DFT results

At the MVS level, Pd2InGa(110) (P4/mmm) (8.7 Å slab) shows a work function of 4.51 eV. According to r2SCAN+SOC, the (001) surface of NbW (P4/nmm) (12.9 Å film) has a work function of 3.88 eV. At the optB88-vdW level, TiRuRhAl(110) (F-43m) (6.4 Å slab) shows a work function of 4.74 eV. According to rev-vdW-DF2, an isolated sheet of IrSF (P3m1) (4-layer slab) (remark: doubtful) has a work function of 4.08 eV. According to PBEsol, Sc3HfCu2(110) (P4/mmm) (4.5 Å slab) has a work function of 3.37 eV. According to HISS+SOC, ZrAuGa(110) (F-43m) (13.2 Å slab) has a work function of 4.07 eV. At the HSE06 level, PdAg2(001) (Pnma) (9.1 Å slab) shows a work function of 4.39 eV. According to HSEsol+SOC, BaIrIn2(110) (Cmcm) (4.1 Å slab) (remark: doubtful) has a work function of 3.35 eV. According to r²SCAN, PdAsS(001) (P213) (5.9 Å slab) has a work function of 5.17 eV. At the HSE06 level, Ti2Mo2Rh(110) (I4/mmm) (8.8 Å slab) shows a work function of 4.42 eV. At the HSE12 level, a (10-10) surface slab of YbZnPb (approx. thickness 8 Å, Hg instead of the outermost Zn) shows a work function of 4.47 eV. At the PBEsol level, Cu8In(100) (I4/mmm) (7.8 Å slab) (remark: doubtful) shows a work function of 4.57 eV. According to r²SCAN, the (001) surface of Mn2Ge (I4/mmm) (12.3 Å film) has a work function of 3.94 eV. According to r²SCAN, the (0001) surface of MoPt3Pd3 (P63/m) (6.7 Å film) has a work function of 5.22 eV. At the LDA level, the (11-20) surface of TaWMo2C4 (P3m1) (5.8 Å film) shows a work function of 4.54 eV. At the HSE06 level, the (11-20) surface of ZrCuSn (P63mc) (4.4 Å film) shows a work function of 4.13 eV.